Relaxed structures from a DFT study of one impact of a neutral 15 eV Ar atom on initially bare Si(100), with buckled dimers (p(2×2)), after adding 10.2 Cl per nm²; incident along the normal, aimed at a point 0.1 Å from the highest Si atom, on a line that passes 1.85 Å from Cl 1.0 Å above the top and 0.10 Å from Si at the top

They can include metastable forms, forms that only their symmetry keeps from distorting, and reference structures, such as a clean host or a free molecule. Many lattices were held, and may come from another functional. Learned potentials proposed many of the starting structures, and made any amorphous part.

A slab after an impact (21 Cl, 32 H and 143 Si atoms, net moment 1 μB), relaxed in r2SCAN with the first 64 atoms held:
196
Lattice="10.8715 10.8715 0 -10.8715 10.8715 0 0 0 29.7" pbc="T T F"
H -1.903 3.509 2
H 3.515 3.532 2.007
H -0.791 4.621 2
H 4.622 4.638 2.007
H -4.622 6.233 2.007
H 0.791 6.251 2
H -3.515 7.339 2.007
H 1.903 7.362 2
H -7.338 8.945 2
H 3.533 8.945 2
H -1.92 8.968 2.007
H 8.951 8.968 2.007
H -6.227 10.056 2
H -0.814 10.074 2.007
H 4.644 10.056 2
H 10.057 10.074 2.007
H -10.057 11.669 2.007
H -4.644 11.687 2
H 0.814 11.669 2.007
H 6.227 11.687 2
H -8.951 12.775 2.007
H -3.533 12.798 2
H 1.92 12.775 2.007
H 7.338 12.798 2
H -1.903 14.381 2
H 3.515 14.404 2.007
H -0.791 15.492 2
H 4.621 15.51 2.007
H -4.622 17.105 2.007
H 0.791 17.123 2
H -3.515 18.211 2.007
H 1.903 18.234 2
Si 0 0 2.928
Si -2.718 2.718 2.928
Si 2.718 2.718 2.928
Si -5.436 5.436 2.928
Si 0 5.436 2.928
Si 5.436 5.436 2.928
Si -8.154 8.154 2.928
Si -2.718 8.154 2.928
Si 2.718 8.154 2.928
Si 8.154 8.154 2.928
Si -5.436 10.872 2.928
Si 0 10.872 2.928
Si 5.436 10.872 2.928
Si -2.718 13.589 2.928
Si 2.718 13.589 2.928
Si 0 16.307 2.928
Si -1.359 1.359 4.287
Si -4.077 4.077 4.287
Si 1.359 4.077 4.287
Si -6.795 6.795 4.287
Si -1.359 6.795 4.287
Si 4.077 6.795 4.287
Si -9.513 9.513 4.287
Si -4.077 9.513 4.287
Si 1.359 9.513 4.287
Si 6.795 9.513 4.287
Si -6.795 12.231 4.287
Si -1.359 12.231 4.287
Si 4.077 12.231 4.287
Si -4.077 14.948 4.287
Si 1.359 14.948 4.287
Si -1.359 17.666 4.287
Si 0.006 2.722 5.64
Si -2.72 5.435 5.628
Si -5.436 8.157 5.64
Si -0.003 8.154 5.63
Si 5.434 8.161 5.639
Si -8.159 10.882 5.626
Si -2.714 10.858 5.644
Si 2.711 10.887 5.624
Si 8.157 10.858 5.645
Si -5.43 13.579 5.638
Si 0.01 13.593 5.64
Si 5.44 13.58 5.639
Si -2.717 16.307 5.629
Si -0.002 19.025 5.632
Si 2.715 5.434 5.653
Si 2.715 16.305 5.655
Si -1.35 4.096 6.978
Si -4.091 6.768 6.983
Si 1.357 6.828 6.994
Si -6.787 9.55 6.972
Si -1.353 9.496 7.002
Si 4.089 9.563 6.968
Si -9.51 12.223 6.996
Si -4.087 12.206 6.995
Si 1.364 12.227 7
Si 6.784 12.206 6.996
Si -6.802 14.915 6.997
Si 4.069 14.916 7.002
Si -1.339 14.97 6.977
Si -4.091 17.641 6.98
Si 1.357 17.699 6.999
Si -1.354 20.367 7.003
Si -2.702 2.701 8.29
Si -0.001 5.464 8.346
Si -2.724 8.116 8.328
Si -8.155 8.233 8.319
Si 2.715 8.247 8.301
Si -2.694 13.577 8.281
Si -5.455 16.285 8.337
Si 5.416 16.287 8.343
Si -2.727 18.988 8.33
Si -10.861 10.866 8.354
Si -5.457 10.871 8.391
Si 0.012 10.866 8.352
Si 5.415 10.881 8.4
Si -8.131 13.535 8.378
Si 2.74 13.539 8.389
Si 0.003 16.338 8.357
Si 1.372 4.071 9.643
Si -6.827 6.849 9.628
Si 4.04 6.859 9.601
Si -4.061 14.884 9.632
Si 6.799 14.882 9.644
Si -1.356 1.364 9.671
Si -1.363 6.815 9.731
Si -4.093 9.453 9.672
Si 6.777 9.455 9.675
Si 1.424 9.599 9.747
Si -1.358 12.236 9.662
Si 1.381 14.952 9.662
Si -1.372 17.683 9.738
Si -9.454 9.596 9.754
Si -6.799 12.197 9.841
Si 4.076 12.211 9.86
Si 2.708 5.485 10.934
Si 0.012 2.743 10.999
Si -2.752 5.377 10.997
Si 5.407 8.113 11.043
Si 0.053 8.212 11.019
Si -2.756 10.847 10.956
Si 8.113 10.847 10.965
Si 0.006 13.613 10.991
Si -2.762 16.249 11.016
Si 2.727 16.345 10.982
Si 0.039 19.085 11.023
Si -5.457 8.121 11.057
Si -5.368 13.574 11.109
Si 5.49 13.598 11.155
Si -8.158 10.89 11.321
Si 2.717 10.891 11.32
Si 4.57 4.61 12.103
Si -4.559 6.25 12.16
Si 4.576 15.505 12.232
Si -4.586 17.115 12.164
Si -1.463 3.984 12.344
Si -1.201 9.722 12.27
Si 9.651 9.707 12.294
Si -1.468 14.845 12.343
Si 1.264 6.728 12.37
Si -4.075 12.099 12.441
Si 6.791 12.101 12.447
Si 1.254 17.606 12.362
Si 1.388 1.658 12.591
Si -6.824 9.27 12.578
Si 4.048 9.253 12.57
Si 1.401 12.548 12.574
Si -0.455 0.628 13.638
Si 0.095 5.116 13.614
Cl -2.132 8.443 13.59
Si -0.431 11.503 13.633
Si -2.286 13.054 13.63
Si 8.584 13.064 13.622
Si 0.078 15.998 13.6
Cl -2.174 19.298 13.597
Si 2.969 7.431 13.797
Si 5.383 10.748 13.81
Si -5.483 10.765 13.822
Si 2.919 18.348 13.804
Si 1.805 3.563 14.106
Si 1.79 14.466 14.1
Si 3.664 5.072 14.157
Cl -4.17 6.308 14.206
Cl -4.298 17.21 14.238
Si 3.642 16.015 14.315
Cl -6.747 12.121 14.749
Cl 4.041 12.066 14.677
Cl -0.556 5.89 15.41
Cl -4.478 9.913 15.387
Cl 6.379 9.956 15.411
Cl -0.589 16.766 15.393
Cl -0.208 10.694 15.512
Cl 8.118 13.614 15.549
Cl 2.321 19.278 15.548
Cl 2.458 8.23 15.632
Cl 10.608 10.782 15.555
Cl -2.795 13.592 15.552
Cl 1.464 2.908 16.042
Cl 1.351 13.672 15.962
Si 4.243 16.02 16.623
Cl -5.344 6.629 17.197
Cl 5.012 14.243 17.253
Cl 2.521 16.381 17.66

A free molecule (3 Cl and 1 Si atoms, net moment 1 μB), relaxed in r2SCAN:
4
pbc="F F F"
Si -0.352 0.071 -0.366
Cl -0.067 -1.932 -0.076
Cl 1.413 0.932 -0.932
Cl -0.995 0.93 1.375
